Calculated properties

Crystal	Symmetry	Functional	Bulk elastic modulus [GPa]
B19 MoRh	-	DFT-r2SCAN	288
IrMoPtTa	Pmmm	DFT-PBEsol	306
BeMgO$_{4}$Zn$_{2}$	I-42m	PBE0	157
Sc2InGaN4	R-3m	DFT-PBEsol	206
ScRu2P2	I4/mmm	DFT-PBEsol	203
CdPb$_{3}$Se$_{4}$	Pm-3m	HSEsol	59
AlBa$_{2}$NbO$_{6}$	Fm-3m	PET-OMAD-S (machine-learned potential)	164
CdScZnZr	P4mm	MACE-MPA-0 (machine-learned potential)	73
Mo$_{3}$PtTa$_{4}$	Pmmm	DFT-PBEsol	252
NbOsAs	F-43m	DFT-PBEsol	212
CuMoTi	P4/nmm	EAM (force field)	141
AgAl$_{3}$Y$_{4}$	Pmmm	DFT-PBEsol	69